* β-trisilicon tetranitride, Ge_Si-O_N associate, charge 0, spin 1/2, on the N site with 3 Si at a mean 1.73 Å, about Cs symmetry, nucleus: Si with 4 N at 1.71 to 1.74 Å, 2.9 Å from the atom with the most spin, mean of 2 alike: r2SCAN on HSE06 geometries (remark: this charge is never the stable one; the isotropic part lacks core polarization) Si-29 contact hyperfine constant 4.78 MHz, axial component b of the ²⁹Si hyperfine tensor (A∥ = a + 2b) -0.47 MHz
* 3C-carborundum [F-43m, #216], N_C-V_Si associate, 3C polytype, charge 0, spin 3/2, about C3v symmetry, nucleus: Si with 4 C at 1.84 to 1.90 Å, 1.84 Å from the atom with the most spin, mean of 3 alike: DD-PBE0 on HSE06 geometries (remark: a state with opposed spins is lower; not HSE06's ground state; the isotropic part lacks core polarization) Si-29 contact hyperfine constant 10.2 MHz, axial component b of the ²⁹Si hyperfine tensor (A∥ = a + 2b) 0.12 MHz